First-principles data

An N atom (bonded to H and 2 C) of gaseous N,N'-diisopropylformamidine (HiPr-fmd) (isolated molecule) was studied in r2SCAN+rVV10, where its interatomic distance between bonded N and H atoms equals 1.01 Å, its minimum bond distance r_min(N–C) equals 1.36 Å and its largest bonded N–C distance equals 1.46 Å. The reaction N-H* + B2H6 → N-B2H5* + H2 (first ligand exchange) on (0001) surface of β-Si3N4 covered by 6.0 NH2 and 6.0 NH per nm² (1.50 nm² cell) was studied in r2SCAN+rVV10 (remark: other bonds change too; the saddle covers only a later part of the step), where its zero-point vibrational correction to E_a, from the start of the path equals -0.19 eV and its ZPE correction to the transition state energy, referenced to the separated reactants equals -0.10 eV. A surface O atom (bonded to Ti, and to Ti of the adsorbate; 0.3 Å below the adsorbate-free surface's top heavy atom) beside the adsorbed product of the step O-Ti(OiPr)3* + O3 → O-Ti(OiPr)2(OCMe2-OOOH)* (earlier: Ti(OiPr)4 binds at O-H and loses OiPr as iPrOH) on hydroxylated anatase TiO2(001) at a terminal OH coverage of 4.7 nm⁻² (coverage 0.78 per nm²) was studied in r2SCAN ΔSCF on r2SCAN+rVV10 geometries (remark: its lab check passed, but had no case like this; the real surface's full reconstruction is left out; the product may have lower forms), where its O 1s XPS binding energy referred to the vacuum level of the surface before adsorption and calibrated to a single measured peak equals 535.42 eV, its O 1s core-level shift with respect to the substrate line equals -0.24 eV, its initial-state contribution to the substrate-referenced oxygen 1s binding-energy shift equals -0.47 eV and its ΔBE_final(O 1s) vs. substrate peak equals 0.23 eV. Within r²SCAN, a Li interstitial in monoclinic gallia (charge +1, atom: Li with 4 O at 1.75 to 2.24 Å and 4 Ga at 2.30 to 2.61 Å, part of the defect) is found to have a ground-state q_Bader(Li) of 0.82 e. Within HSE06 on r2SCAN geometries, an O atom (bonded to 2 In and 1 Ga; 2.40 Å from the defect) at interstitial H (charge +1; as a hydroxyl; nearest metals In at 2.6 Å, In at 2.7 Å, In at 2.8 Å, Ga at 3.0 Å and In at 3.2 Å) in amorphous In-Ga-Zn oxide (In:Ga:Zn = 10:1:1) (remark: such values missed their lab check; a learned potential made the glass) is found to have a ¹⁷O quadrupolar coupling constant C_Q of 4.97 MHz. Within GGA-PBEsol, F substituting for O in a TiN(001)/monoclinic ZrO2(010)/TiN(001) stack (2.0 Å from the electrode's outer plane at interface 1, at a site bonded to 1 Ti + 2 Zr, 9.2×10¹³ per cm²) (remark: one site in one model) is found to have a number of electrons transferred from the defect to the electrode (Bader) of 0.29 and a Q_Bader(F) of -0.78 e. the gas-phase reaction SiF(OMe)3 → SiF(OMe)2 + OMe was studied in a collision-limit estimate on r2SCAN-D4//PBE0-D3(BJ) (remark: not checked against measurements), where its maximum possible log10 k∞ at 200 °C, k∞ in s⁻¹ equals -33.4, its maximum possible log10 k∞ at 300 °C, k∞ in s⁻¹ equals -24.1 and its maximum possible log10 k∞ at 400 °C, k∞ in s⁻¹ equals -17.6. Within HSE06 (partly with r2SCAN force constants) + T-matrix and Boltzmann transport, B on the O site in periclase (magnesia) (charge +3, B relaxed off the site, like an interstitial beside a vacancy, no free-carrier scattering, 1e20 defects/cm³) (remark: the same calculation in r2SCAN missed its lab check on dopants that give free carriers; the defect's scattering is probably a little low) is found to have a κ_lat at 300 K with boundary scattering (L = 20 nm) of 14.1 W/(m·K), a κ_lat at 300 K with boundary scattering (L = 100 nm) of 20.5 W/(m·K) and a κ_lat at 300 K with boundary scattering (L = 1000 nm) of 27.4 W/(m·K). Within rev-vdW-DF2, the reaction CH3CH2CH2C* → CH3CH2CHC* + H* on Si-terminated Mo3Si(110) is found to have a d(C–H) at the transition state for the bond being cleaved of 1.66 Å, an imaginary frequency of the transition state (magnitude, rigid slab) of 770 cm⁻¹, a transition-state net Bader charge of the adsorbate of -1.33 e and a ΔZPE‡ (forward) of -0.13 eV. A defect pair of a substitutional Mg dopant and a substitutional B dopant in diamond (carbon) (in its lowest form at each charge) was studied in HSE, where its elastic dipole P at charge +1, Fermi level at the valence band maximum, with P_ij = P δ_ij (positive for expansion of the host) equals 31.1 eV. An O atom (bonded to 2 In and 1 Zn at 1.98 to 2.09 Å) in amorphous indium zinc oxide with an atomic In:Zn ratio of 1:1 (defect-free, quenched sample 2) was studied in r²SCAN (remark: such values missed their lab check; a learned potential made the glass), where its ¹⁷O quadrupolar coupling constant C_Q equals 5.28 MHz and its η_Q equals 0.51. gaseous ReO(OH)⁺ (quartet, cation of: hydroxooxorhenium) was studied in ωB97X-D3(BJ), where its harmonic frequency ω_1 (of 6 modes, lowest first) equals 187 cm⁻¹, its harmonic frequency ω_2 (of 6 modes, lowest first) equals 572 cm⁻¹, its harmonic frequency ω_3 (of 6 modes, lowest first) equals 650 cm⁻¹, its harmonic frequency ω_4 (of 6 modes, lowest first) equals 850 cm⁻¹, its harmonic frequency ω_5 (of 6 modes, lowest first) equals 1133 cm⁻¹ and its harmonic frequency ω_6 (of 6 modes, lowest first) equals 3802 cm⁻¹.